When an O atom (bonded to 1 In and 2 Ga; to 3 Ga without the defect; 3.79 Å from the defect) at an O vacancy holding one H (charge -1; as H on metal; the missing O was bonded to 1 In, 1 Ga and 2 Zn; nearest metals Zn at 1.9 Å, Zn at 2.0 Å, Ga at 2.2 Å, In at 2.2 Å and Ga at 3.4 Å) in In-Ga-Zn oxide (amorphous, 1:4:1 metal atomic ratio) is calculated with HSE06 on r²SCAN geometries (remark: such values missed their lab check; a learned potential made the glass; metals trap two of the electrons, and in HSE06 such forms are almost never as stable as charge +1; includes a lasting rearrangement of the glass), the quadrupole coupling C_Q of ¹⁷O is 5.78 MHz. When the reaction Si3H8* → SiH3SiH2SiH2* + H* on Si-terminated IrSi(011) (axes b < a < c) precovered with 2.5 CH2CHCH2 per nm² (1.57 nm² surface supercell) is calculated with harmonic transition-state theory on RPBE//rev-vdW-DF2 (remark: the saddle has no imaginary mode on a rigid slab; the layer rearranges into a higher form than its reference, and a lower one may exist; any barrier to entering the layer is left out; the saddle is mainly another motion than the bond's breaking), the log10 of the reaction probability per collision from the gas (300 °C, if the layer doesn't block it) is -14.9. We ran binary-encounter-Bethe (BEB) theory on G0W0 levels//ωB97X-D3(BJ) on gaseous GeF2(NH2) (name: amidodifluorogermanium) (remark: not checked against measurements) and found that its electron-impact ionization rate coefficient (Maxwellian electrons, kT = 2 eV) is 1.1e-16 m³/s, its electron-impact ionization rate coefficient (Maxwellian electrons, kT = 3 eV) is 9.8e-16 m³/s, its electron-impact ionization rate coefficient (Maxwellian electrons, kT = 5 eV) is 7.4e-15 m³/s and its electron-impact ionization rate coefficient (Maxwellian electrons, kT = 10 eV) is 4.4e-14 m³/s. When atomic hydrogen adsorbed on the Ir(211) surface with 1.6 preadsorbed acetylacetonate ligands per nm² (1.82 nm² cell, acac: acetylacetonate) is calculated with rev-vdW-DF2 (remark: the layer has a lower arrangement that the search missed; the search may have missed a lower arrangement of the layer), the shortest bond from adsorbate H to surface Ir is 1.80 Å.